First-principles data

transition-state theory on HSE06-D3(BJ)//r2SCAN+rVV10 run on a-Al2O3 with an OH site density of 7.2 sites/nm², reaction O-[C2H6ClSi]* + MoCl5 → O-MoCl4* + [C2H6ClSi]Cl at a full inhibitor layer of dichlorodimethylsilane (bound by SiMe2Cl2 + H* → SiC2H6Cl* + HCl; 3.6 per nm²), less one molecule per cell,, 1.11 nm² supercell, gas pressure 10 Pa (remark: not checked against measurements; an unconfirmed saddle; one patch of a glass that a learned potential made; the separated products may be too high; the slab has a lower form; with estimated vibrations) finished: log10 of the net turnover frequency in s⁻¹ at 250 °C, neglecting competing reactions = -8.0, log10 of the net turnover frequency in s⁻¹ at 400 °C, neglecting competing reactions = -6.7, log10 of the net turnover frequency in s⁻¹ at 550 °C, neglecting competing reactions = -5.9
transition-state theory on optB88-vdW//r2SCAN+rVV10 run on β-Si3N4(0001) with 6.0 Cl and 6.0 NH per nm², reaction Mo(CO)6 → Mo(CO)5* + CO, 1.50 nm² cell, gas at 10 Pa (remark: r2SCAN+rVV10 missed its lab check on sticking probabilities) finished: log10 of the net turnover frequency in s⁻¹ at 150 °C, neglecting competing reactions = -12.2, log10 of the net turnover frequency in s⁻¹ at 250 °C, neglecting competing reactions = -9.8, log10 of the net turnover frequency in s⁻¹ at 350 °C, neglecting competing reactions = -8.0, log10 of the net turnover frequency in s⁻¹ at 450 °C, neglecting competing reactions = -6.8
transition-state theory on ωB97M-V//r2SCAN+rVV10 run on a-HfO2 with an OH site density of 6.7 sites/nm², reaction O-H* + Hf(NMe2)4 → O-Hf(NMe2)3* + HNMe2 (Hf(NMe2)4 = tetrakis(dimethylamido)hafnium) at a full inhibitor layer of pyrrole (bound by pyrrole + OH* → C4H4N* + H2O; 3.3 per nm²), 1.19 nm² supercell, gas pressure 10 Pa (remark: not checked against measurements; an unconfirmed saddle; one patch of a glass that a learned potential made; with estimated vibrations) finished: log10 of the net turnover frequency in s⁻¹ at 150 °C, neglecting competing reactions = -4.0, log10 of the net turnover frequency in s⁻¹ at 250 °C, neglecting competing reactions = -4.6, log10 of the net turnover frequency in s⁻¹ at 350 °C, neglecting competing reactions = -5.1
transition-state theory on r2SCAN+rVV10 run on bare Cu(111) slab, reaction toluidine → C7H8N* + H* (by C-H scission; toluidine = p-toluidine), 0.88 nm² supercell, gas pressure 10 Pa (remark: this method missed its lab check on sticking probabilities; assumes that the H is carried off) finished: log10 of the net turnover frequency in s⁻¹ at 150 °C, neglecting competing reactions = -0.6, log10 of the net turnover frequency in s⁻¹ at 250 °C, neglecting competing reactions = 0.3, log10 of the net turnover frequency in s⁻¹ at 350 °C, neglecting competing reactions = 0.1, log10 of the net turnover frequency in s⁻¹ at 450 °C, neglecting competing reactions = 0.1
transition-state theory on HSE06-D3(BJ)//r2SCAN+rVV10 run on amorphous SiO2 with 4.1 OH per nm², carrying the product of O-H* + Ru(dmpd)2 → O-Ru(dmpd)* + Hdmpd, reaction Ru(dmpd)* + H2 → RuH(dmpd)* + H* (with that H on an atom that held the fragment), 1.45 nm² supercell, gas pressure 10 Pa (remark: not checked against measurements; one patch of a glass that a learned potential made; the precursor's own reaction is doubtful; the product can fall back, so it assumes a further step that takes 1 s; the slab has a lower form) finished: log10 of the net turnover frequency in s⁻¹ at 150 °C, neglecting competing reactions = -10.8, log10 of the net turnover frequency in s⁻¹ at 250 °C, neglecting competing reactions = -10.8, log10 of the net turnover frequency in s⁻¹ at 350 °C, neglecting competing reactions = -10.7, log10 of the net turnover frequency in s⁻¹ at 450 °C, neglecting competing reactions = -10.7
transition-state theory on HSE06-D3(BJ)//r2SCAN+rVV10 run on a-TiO2 with an OH site density of 4.1 sites/nm², reaction O-H* + HfCl4 → O-HfCl3* + HCl at a full inhibitor layer of ethanol (bound by EtOH + OH* → C2H5O* + H2O; 4.1 per nm²), less one molecule per cell,, 1.46 nm² supercell, gas pressure 10 Pa (remark: not checked against measurements; from a constrained structure, not a true saddle; one patch of a glass that a learned potential made; the products lie above the transition state; with estimated vibrations) finished: log10 of the net turnover frequency in s⁻¹ at 150 °C, neglecting competing reactions = 0.8, log10 of the net turnover frequency in s⁻¹ at 250 °C, neglecting competing reactions = 3.5, log10 of the net turnover frequency in s⁻¹ at 350 °C, neglecting competing reactions = 4.1
transition-state theory on r2SCAN+rVV10 run on bare Ru(0001) slab, reaction Hf(NEtMe)4 → Hf(NEtMe)3* + NEtMe* (Hf(NEtMe)4 = tetrakis(ethylmethylamido)hafnium), 1.01 nm² supercell, gas pressure 10 Pa (remark: this method missed its lab check on sticking probabilities; crowded by its periodic images; the product can fall back, so it assumes a further step that takes 1 s; with estimated vibrations) finished: log10 of the net turnover frequency in s⁻¹ at 150 °C, neglecting competing reactions = -7.4, log10 of the net turnover frequency in s⁻¹ at 250 °C, neglecting competing reactions = -6.0, log10 of the net turnover frequency in s⁻¹ at 350 °C, neglecting competing reactions = -5.1, log10 of the net turnover frequency in s⁻¹ at 450 °C, neglecting competing reactions = -4.4
transition-state theory on rev-vdW-DF2//r2SCAN+rVV10 run on clean TiN(100), reaction Ru(tmm)(CO)3 → RuC7H6O3* (in which its C bonds to the surface's N; Ru(tmm)(CO)3 = tricarbonyl(trimethylenemethane)ruthenium), 1.16 nm² supercell, gas pressure 10 Pa (remark: this method missed its lab check on sticking probabilities; the product can fall back, so it assumes a further step that takes 1 s) finished: log10 of the net turnover frequency in s⁻¹ at 150 °C, neglecting competing reactions = -4.8, log10 of the net turnover frequency in s⁻¹ at 250 °C, neglecting competing reactions = -6.8, log10 of the net turnover frequency in s⁻¹ at 350 °C, neglecting competing reactions = -8.2, log10 of the net turnover frequency in s⁻¹ at 450 °C, neglecting competing reactions = -9.2
transition-state theory on r2SCAN+rVV10 run on bare Mo(110) slab, reaction [CH3S]* + MoCl5 → Cl* + [CH3S]MoCl4 at a full inhibitor layer of methanethiol (bound by MeSH → CH3S* + ½ H2; 7.8 per nm²), 1.54 nm² supercell, gas pressure 10 Pa (remark: not checked against measurements; each molecule is taken to wait as the bound ion; from a constrained structure, not a true saddle; the adsorbed precursor is ionized, so this holds only at about one per cell; the separated products may be too high; with estimated vibrations) finished: log10 of the net turnover frequency in s⁻¹ at 250 °C, neglecting competing reactions = -4.9, log10 of the net turnover frequency in s⁻¹ at 400 °C, neglecting competing reactions = -1.2, log10 of the net turnover frequency in s⁻¹ at 550 °C, neglecting competing reactions = 1.2
transition-state theory on r2SCAN+rVV10 run on disordered RuO2 layer on Ru(0001), with 3.8 OH per nm² (a model of ruthenium's native oxide), reaction O-H* + Ru(tmm)(CO)3 → O-Ru(CO)3(tmm·H)* (Ru(tmm)(CO)3 = tricarbonyl(trimethylenemethane)ruthenium) at a full inhibitor layer of bis(dimethylamino)dimethylsilane (bound by SiMe2(NMe2)2 + H* → SiC4H12N* + C2H7N; 1.9 per nm²), 1.57 nm² cell, gas at 10 Pa (remark: not checked against measurements; from a constrained structure, not a true saddle; one patch of a glass that a learned potential made; other bonds change too; the product can fall back, so it assumes a further step that takes 1 s; the true top may be higher; with estimated vibrations) finished: log10 of the net turnover frequency in s⁻¹ at 150 °C, neglecting competing reactions = -19.1, log10 of the net turnover frequency in s⁻¹ at 250 °C, neglecting competing reactions = -18.2, log10 of the net turnover frequency in s⁻¹ at 350 °C, neglecting competing reactions = -17.5
transition-state theory on HSE06-D3(BJ)//r2SCAN+rVV10 run on amorphous Ta2O5 with 4.7 OH per nm², reaction O-H* + Ru(EtCp)2 → O-Ru(EtCp)* + EtCpH (Ru(EtCp)2 = bis(ethylcyclopentadienyl)ruthenium) at a full inhibitor layer of aniline (bound by aniline + OH* → C6H6N* + H2O; 3.9 per nm²), less one molecule per cell,, 1.27 nm² cell, gas at 10 Pa (remark: not checked against measurements; crowded by its periodic images; from a constrained structure, not a true saddle; one patch of a glass that a learned potential made; the product can fall back, so it assumes a further step that takes 1 s; the slab has a lower form; with estimated vibrations) finished: log10 of the net turnover frequency in s⁻¹ at 150 °C, neglecting competing reactions = -21.8, log10 of the net turnover frequency in s⁻¹ at 250 °C, neglecting competing reactions = -16.8, log10 of the net turnover frequency in s⁻¹ at 350 °C, neglecting competing reactions = -13.4
transition-state theory on r2SCAN+rVV10 run on bare W(110) slab, reaction TaCl5 → TaCl5* (between the inhibitors) at a full inhibitor layer of (dimethylamino)trimethylsilane (bound by SiMe3(NMe2) → SiC5H14N* + ½ H2; 2.0 per nm²), 1.48 nm² supercell, gas pressure 10 Pa (remark: not checked against measurements; from a constrained structure, not a true saddle; the inhibitors move aside, over an unknown barrier; the top may be a constrained point on the way into the layer; with estimated vibrations) finished: log10 of the net turnover frequency in s⁻¹ at 250 °C, neglecting competing reactions = 3.5, log10 of the net turnover frequency in s⁻¹ at 400 °C, neglecting competing reactions = 2.7, log10 of the net turnover frequency in s⁻¹ at 550 °C, neglecting competing reactions = 2.2